First-principles data

According to r2SCAN+rVV10//rev-vdW-DF2, the reaction CH3CH2I* → CH3CHI* + H* on Ru(0001) precovered with 0.6 p-cymene per nm² (1.59 nm² cell, cymene: p-cymene) (remark: the same calculation in rev-vdW-DF2 missed its lab check on clean surfaces' barriers; only an estimate, as no saddle converged; the clean surface's cell may differ in width; the clean surface's value is doubtful; further bonds break past the saddle; the top lies below the separated reactants or products) has a ΔE_a,app (covered − clean), with gas-phase reference states of 0.41 eV.
According to r2SCAN+rVV10//rev-vdW-DF2, the reaction SiH2Cl2* → SiH2Cl* + Cl* on Si-terminated C54-TiSi2(111) precovered with 3.9 (Cp) per nm² (lateral cell area: 1.82 nm²) (remark: the same calculation in rev-vdW-DF2 missed its lab check on clean surfaces' barriers; the layer has a lower arrangement that the search missed; the barrier may be too high, as the path starts above the reactants' lowest state; only an estimate, as no saddle converged; it binds differently on the clean surface; the clean surface's cell may differ in width; the clean surface's value is doubtful; further bonds break past the saddle) has a ΔE_a,app (covered − clean), with gas-phase reference states of 1.18 eV.